crystal & space group & case & method & remark & result \\
\hline
TiAl & No. 123 & Cᵢ migration, fast-diffusion direction, parallel to the (001) plane & RPBE + harmonic transition-state theory on rescaled r²SCAN geometries and vibrations & not checked against measurements; run without spin, though r2SCAN would give the crystal moments; reaching this path from the most stable site may cost more & log10 of the diffusion coefficient in m²/s at 100 °C -37.5; log10 of the diffusion coefficient in m²/s at 400 °C -23.4; log10 of the diffusion coefficient in m²/s at 800 °C -16.6; Arrhenius activation energy E_a of diffusion at 400 °C 2.38 eV; log10 of the diffusion pre-exponential factor D_0 (m²/s) at 400 °C -5.5 \\
CH₃C* + O* → CH₂C* + OH* step on the (101̄1) surface of Ru & - & - & harmonic transition-state theory on r²SCAN+rVV10//rev-vdW-DF2 & the same calculation in rev-vdW-DF2 missed its lab check on barriers & lg(k_f/s⁻¹) at 200 °C, site-normalised, unit coverages -2.4; lg(k_f/s⁻¹) at 300 °C, site-normalised, unit coverages 0.2; lg(k_f/s⁻¹) at 400 °C, site-normalised, unit coverages 2.1; log10 of the reverse rate coefficient in s⁻¹ per surface site at 300 °C, for unit coverages of the reacting species 5.4 \\
amorphous In-Ga-Zn-O (In:Ga:Zn = 5:1:6) & - & O atom (neighbours In at 2.20 Å (which has 5 O), In at 2.21 Å (5 O), In at 2.30 Å (5 O), In at 2.37 Å (5 O); 2.26 Å from the defect) at an O vacancy holding one H (charge +1; as H on metal; the missing O was bonded to 4 In; nearest metals In at 1.9 Å, In at 2.3 Å, In at 2.3 Å, In at 2.4 Å and In at 3.8 Å) & HSE06 on r²SCAN geometries & such values missed their lab check; a learned potential made the glass & NQCC C_Q for ¹⁷O 2.31 MHz; η (EFG) 0.62 \\
hydroxylated α-Al₂O₃(0001) surface with 15.3 bridging OH groups per nm² & - & band of the O-H stretch of hydrogen-bonded OH bonded to two Al (the 3rd highest in wavenumber of 3 such; one mode per cell) at the reacting site after the step O-H* + SiMe3Cl → O-SiMe3* + HCl, simulation cell of 1.4 nm² & r²SCAN+rVV10 & such values missed their lab check in r2SCAN+rVV10; the product may have lower forms; rough for a hydrogen-bonded group & anharmonic vibrational frequency in the Morse approximation 3519 cm^-1 \\
fourth transition state in the aqueous cleavage of the Si-O bond of Si(OH)F2-OSiH3 (a cluster model of SiO2) by HF2⁻ & - & 4 further explicit waters, etchant at 1 mol/L, associative path; at this point: Si-O breaks & ωB97M-V/SMD//B3LYP-D4 & - & Si-O Wiberg bond order (bond to the leaving group) 0.07; charge of the central Si in Knizia's intrinsic atomic orbital scheme 2.03 e; IAO charge on the leaving O -0.91 e \\
(111)-oriented SrTiO₃/CaTiO₃ perovskite superlattice & - & 2 and 2 cation planes in turn, stress-free, space group P1, pseudocubic axes a ≤ b ≤ c, single domain at 0 K and fixed strain & PBEsol & the same calculation in r2SCAN+rVV10 missed its lab check; functionals disagree on whether it's polar; seems to include a switch that may be irreversible; the cell is polar, so this may be a frozen ferroelectric's response; omits the quantum motion that keeps real SrTiO3 non-polar & mean out-of-plane relative permittivity over a field sweep of ±1 MV cm⁻¹ 303; polarization induced by 1 MV/cm (normal to the layers, in the stiffer sense) 15.48 μC/cm²; energy density stored at 1 MV/cm (normal to the layers, in the stiffer sense) 5.82 J/cm³; polarization induced by 1 MV/cm (normal to the layers, in the softer sense) 38.04 μC/cm²; energy density stored at 1 MV/cm (normal to the layers, in the softer sense) 5.81 J/cm³ \\
zincblende GaSb & - & Si_Sb center, defect charge -1, concentration 1e20 cm⁻³, carrier-phonon scattering not included & HSE06 (partly with r²SCAN force constants) + T-matrix and Boltzmann transport & the same calculation in r2SCAN missed its lab check on dopants that give free carriers; the defect's scattering is probably a little low & lattice thermal conductivity at 300 K with defect scattering from force-constant changes only 37.9 W/m-K \\
SiHBr₃/TiSi₂(021) adsorption system (C49 phase, Si outermost layer, axes ordered a < c < b) & - & - & RPBE//rev-vdW-DF2 & the same calculation in rev-vdW-DF2 missed its lab check & chemisorption or physisorption energy (negative if bound) 0.23 eV; formation energy relative to HBr(g), SiH₄(g) and H₂(g) -1.83 eV \\
rutile-based superlattice of TiO₂ and SiO₂ layered parallel to the (101) plane & - & stress-free stack of alternating 2- and 1-cation-plane slabs, P21/c, ideal rutile coordinate system, evaluated for one domain at 0 K and constant strain & r²SCAN+rVV10 with PBEsol's Born charges and ε∞ & this method missed its lab check; undoped rutile TiO2 comes out much too soft & avg. static dielectric constant κ 40.9; out-of-plane ε_s 39.6; static dielectric constant along a 36.2; static permittivity in the b direction 49.6; static relative permittivity along the c axis 37.0 \\
carbon-depositing step CNH₂* → NH₂* + C* on silicon-terminated NiSi₂(111) & - & - & RPBE//rev-vdW-DF2 & not checked against measurements & energy of reaction with all species adsorbed separately -0.12 eV \\
Al2O3 on Al0.25Ga0.75N(0001) & - & Ga atom (bonded to 3 N at 1.94 Å; 2.0 Å from the defect's centre; 6.0 Å into the Al0.25Ga0.75N from the interface at the Ga face (0001) of Al0.25Ga0.75N) at an N vacancy (charge +1; 6.1 Å into the Al0.25Ga0.75N from the interface at the N face (000-1) of Al0.25Ga0.75N) in a stack & PBEsol ΔSCF on HSE06 geometries & atoms' shifts narrowly missed their lab check; one small model of the interface; the glass has partly ordered & XPS binding-energy shift of Ga 2p from the same atom's defect-free value 0.50 eV; Ga 2p initial-state shift referenced to the same atom without the defect 0.91 eV; Ga 2p chemical shift due to final-state effects, relative to the same atom in the defect-free system -0.41 eV \\
*SiH₃SiH₂SiH₂ → *SiH₂SiH₂ + *SiH₃ on the Si-terminated (101̄2) facet of TaSi₂ & - & - & RPBE//rev-vdW-DF2 & - & intrinsic activation energy of the surface step, from the adsorbed reactant 0.31 eV \\
F on O's site in amorphous Ga-Zn oxide (Ga:Zn = 1:5) & - & at an O site originally bonded to Ga at 1.87 Å, Zn at 2.02 Å, Zn at 2.03 Å, Zn at 2.12 Å, Fermi level at the conduction band minimum, against ½F2 and ½O2 & DD-PBE0 & a learned potential made the glass; not checked against measurements; one site in one model; the ion has left its site, so it's more like an interstitial near a neutral vacancy & energy of formation for charge state -1 -0.12 eV \\
diffusion of the O vacancy along the (100) twin boundary in monoclinic HfO2 & - & charge state +2 & HSE06 & not checked against measurements; no finite-size charge correction & diffusion barrier along [010] 1.00 eV; diffusion barrier along [001] 0.83 eV; migration barrier along the easiest direction, referenced to bulk -0.01 eV \\
melt-quenched amorphous InGaZnO₄ (quench rate 270 K/ps) & - & O atom (neighbours Ga at 1.86 Å (which has 4 O), Zn at 1.90 Å (4 O), In at 2.10 Å (4 O); 2.7 Å from the defect) at an O vacancy (charge +1; the missing O was bonded to 2 In and 1 Zn; nearest metals Zn at 1.9 Å, In at 2.2 Å, In at 2.5 Å, Zn at 2.8 Å and Zn at 3.1 Å) & HSE06 on r²SCAN geometries & a learned potential made the glass; this form is never the stable one in HSE06 & spin-up minus spin-down s-electron count in the atomic PAW sphere 0.008 electrons; l = 1 projected spin population in the atom's PAW augmentation sphere 0.054 electrons \\
gaseous EtCpH & - & name: 1-ethylcyclopentadiene & binary-encounter-Bethe (BEB) theory on Hartree-Fock orbitals with an ωB97M-V threshold & not checked against measurements & electron-impact total ionization cross section (TICS) at 70 eV 16.4 Å²; electron-impact total ionization cross section (TICS) at 100 eV 16.0 Å²; electron-impact total ionization cross section (TICS) at 200 eV 12.6 Å²; electron-impact total ionization cross section (TICS) at 500 eV 7.38 Å²; electron-impact total ionization cross section (TICS) at 1000 eV 4.46 Å² \\